{"formula": "diamond (C)", "case": "substitutional sulfur (S_C), defect charge of +2", "xc": "HSE06", "remark": "from a small supercell, whose images affect the defect strongly", "nearest-neighbor S–C distance (4 C atoms) [angstrom]": 1.68, "S–C bond-stretching stiffness for each of the 4 C atoms closest to S [eV/Å²]": 20.3}